Calculated properties

At the GGA-PBEsol level, the band of the symmetric N-H stretch of weakly hydrogen-bonded NH2 bonded to Si (one mode per cell) at the reacting site after the step N-H* + Si(nPr)(OMe)3 → N-Si(nPr)(OMe)2* + MeOH on β-Si3N4(0001) with 6.0 NH2 and 6.0 NH per nm² (1.5 nm² cell) (remark: not checked against measurements; the product may have lower forms) shows an out-of-plane IR intensity per cell of 0.6 km/mol.